Simulation summary

Within MACE-MPA-0 (machine-learned potential), LaYSbC$_{2}$ (space group #107) is found to have a frequency of the lowest Γ-point optical mode (negative values denote imaginary frequencies) of -349.8 cm⁻¹.

Within PBEsol, CuGeF6 (space group P-1) (-1% biaxial strain in the (001) plane) is found to have a magnetization M of 0.12 μB per atom.

Within r2SCAN, zinc(II) selenide (ZnSe) is found to have a calculated bandgap energy of 1.87 eV. In experiments on it, the band gap is 2.67 eV (cubic, 300 K).

Within HSE06, VAu$_{4}$ (space group #12) is found to have a volume per atom of 17.2 Å^3/atom.